Simulation summary

Formula; Space group; Case; Method; Remark; Result
dried amorphous SiO2, with strained, exposed Si and 1.4 free OH per nm²; -; "O atom (bonded to H and O; donating an H bond to O) of intact adsorbed H2O2, coverage 0.69 per nm²"; r²SCAN ΔSCF on r²SCAN+rVV10 geometries; "not checked against measurements; one small patch, and a learned potential made the glass; the surface is metastable, as it has a lower form; less sure, as electrons probably drifted into a level that the hole pulls down"; "chemical shift ΔEb of the O 1s photoelectron line, referred to O attached to H and a second O in gas-phase H₂O₂ -0.76 eV; final-state (screening) part of the O 1s shift (relative to O bonded to H and O in gaseous H2O2) -1.84 eV"
bare Al(111); -; "O atom (bonded to 3 Al of the surface; one of 3 alike) of reacted O3 (split into 3 × O (on Al)), coverage 0.91 per nm²"; PBEsol ΔSCF on r²SCAN+rVV10 geometries; "not checked against measurements; other products may be lower"; O 1s BE shift vs. O bound to O in O₃(g), with the adsorbate-free surface's work function added -6.43 eV
HfO₂ on Si(001) with a nitrided SiO₂ interfacial layer; -; "O atom (bonded to 2 Si at 1.62 to 1.72 Å with an angle of 144°; 3.4 Å from the defect's centre; 1.2 Å into the amorphous SiO2 from the Si/SiO2 interface at the channel's lower face) at a Si dangling bond (backed by three Si) (charge -1; 0.2 Å into the Si from the Si/SiO2 interface at the channel's lower face) in a stack"; PBEsol ΔSCF on HSE06 geometries; "atoms' shifts narrowly missed their lab check; one small model of the interface"; "O 1s core-level shift relative to the mean binding energy inside the defect-free amorphous SiO₂ on the channel's upper face -0.64 eV; initial-state part of the O 1s shift (relative to the mean line inside the amorphous SiO2 on the channel's upper face without the defect) 0.02 eV; final-state (screening) part of the O 1s shift (relative to the mean line inside the amorphous SiO2 on the channel's upper face without the defect) -0.66 eV"
low-density amorphous InGaZnO₄ (4.75 g/cm³); -; "O atom (neighbours Ga at 1.76 Å (which has 4 O), Zn at 1.96 Å (3 O), Zn at 1.97 Å (3 O); 2.61 Å from the defect) at an O vacancy holding two H (charge 0; as two H on metals; the missing O was bonded to 1 In and 3 Zn; nearest metals Zn at 1.9 Å, In at 2.0 Å, Zn at 2.1 Å, Zn at 2.9 Å and Zn at 3.1 Å)"; LAK ΔSCF on r²SCAN geometries; "not checked against measurements; a learned potential made the glass"; O 1s BE shift vs. mean O BE of the defect-free film -0.58 eV
amorphous oxide of In and Ga in the atomic ratio 1:5; -; "O atom (of a hydroxyl; neighbours Ga at 1.88 Å (which has 5 O), Ga at 1.95 Å (6 O); H at 1.004 Å; 1.0 Å from the defect) at interstitial H (charge -1; as a hydroxyl; nearest metals Ga at 2.3 Å, Ga at 2.4 Å, In at 2.6 Å, Ga at 2.8 Å and Ga at 3.0 Å)"; r²SCAN ΔSCF; "a learned potential made the glass; metals trap two of the electrons, and in HSE06 such forms are almost never as stable as charge +1; without the cell's charged background, about 0.2 eV higher per unit of positive charge"; O 1s BE shift vs. mean O BE of the defect-free film 0.56 eV
β-gallium oxide; #12; H-Zn pair (Hᵢ–Zn(Ga)), charge 0, on the Ga site with 4 O at 1.84 to 1.87 Å, atom: O with 2 Ga at 1.81 to 1.88 Å and 1 Zn at 1.91 Å, 1.9 Å from the defect; HSE06 ΔSCF on r²SCAN geometries; such values missed their lab check; "oxygen 1s core-electron binding energy minus its value at the same site in the defect-free lattice -0.71 eV; ΔEB(O 1s) relative to the perfect-crystal O site average -0.58 eV"
Mo(110), with half a layer of O in threefold hollows (2×1); -; O atom (bonded to H and C, and to 2 Mo of the surface) of intact adsorbed EtOH, coverage 0.89 per nm²; r²SCAN ΔSCF on r²SCAN+rVV10 geometries; not checked against measurements; "core-level O 1s binding-energy shift (relative to O bonded to H and C in gaseous EtOH, after adding the adsorbate-free surface's work function) 0.21 eV; initial-state part of the O 1s shift (relative to O bonded to H and C in gaseous EtOH, after adding the adsorbate-free surface's work function) 3.44 eV; final-state (screening) part of the O 1s shift (relative to O bonded to H and C in gaseous EtOH, after adding the adsorbate-free surface's work function) -3.23 eV"
bare CoSi2(111), ending in a Si-Co-Si trilayer; -; "O atom (bonded to C, and to Si of the surface; accepting an H bond from O) of intact adsorbed hexafluoroacetylacetone (enol), coverage 0.91 per nm²"; r²SCAN ΔSCF on r²SCAN+rVV10 geometries; not checked against measurements; "core-level O 1s binding-energy shift (relative to O bonded to C in gaseous Hhfac, after adding the adsorbate-free surface's work function) -2.19 eV; initial-state part of the O 1s shift (relative to O bonded to C in gaseous Hhfac, after adding the adsorbate-free surface's work function) 0.28 eV; final-state (screening) part of the O 1s shift (relative to O bonded to C in gaseous Hhfac, after adding the adsorbate-free surface's work function) -2.47 eV"
SiO₂ on 4H-SiC(0001) and (000-1); -; "O atom (bonded to 1 Si at 1.53 Å; 0.0 Å from the defect's centre; 3.4 Å into the amorphous SiO2 from the interface at the Si face (0001) of 4H-SiC) at an O dangling bond (backed by one Si) (charge -1; 3.4 Å into the amorphous SiO2 from the interface at the Si face (0001) of 4H-SiC) in a stack"; HSE06 ΔSCF; "atoms' shifts narrowly missed their lab check; one small model of the interface"; O 1s core-level shift (CLS) referenced to the same atom in the defect-free cell -4.84 eV
clean NiSi(010) surface (indexed in Pnma with b as the shortest axis); -; O atom (bonded to C, and to Si of the surface) of intact adsorbed EtCOOH, adsorption density 0.89 nm⁻²; r²SCAN ΔSCF on r²SCAN+rVV10 geometries; "not checked against measurements; the thin slab distorts; the surface is metastable, as it has a lower form; at best metastable, as a reacted form is lower; a bond of the surface opens"; "core-level O 1s binding-energy shift (relative to O bonded to C in gaseous EtCOOH, after adding the adsorbate-free surface's work function) -1.99 eV; initial-state part of the O 1s shift (relative to O bonded to C in gaseous EtCOOH, after adding the adsorbate-free surface's work function) 1.09 eV; final-state (screening) part of the O 1s shift (relative to O bonded to C in gaseous EtCOOH, after adding the adsorbate-free surface's work function) -3.08 eV"
monoclinic HfO₂(010) slab contacted on both sides by TiN(001), with a surplus of 7.5 O atoms nm⁻²; -; "O atom (bonded to 4 Ti at 2.00 to 2.31 Å; 0.3 Å from the defect's centre; 0.3 Å into the electrode from the electrode's outer plane) at an N vacancy (in the electrode's outer plane) in a stack"; r²SCAN ΔSCF; "atoms' shifts narrowly missed their lab check; one small model of the interface; includes a wider rearrangement of the stack; atoms move off their sites"; O 1s core-level shift (CLS) referenced to the same atom in the defect-free cell 0.04 eV
(2×2)-O_hcp/Ru(0001) at θ_O = 0.25; -; "O atom (bonded to H and C; donating an H bond to O) of intact adsorbed hexafluoroacetylacetone (enol), adsorption density 0.99 nm⁻²"; PBEsol ΔSCF on r²SCAN+rVV10 geometries; not checked against measurements; core-level O 1s binding-energy shift (relative to O bonded to H and C in gaseous Hhfac, after adding the adsorbate-free surface's work function) -2.15 eV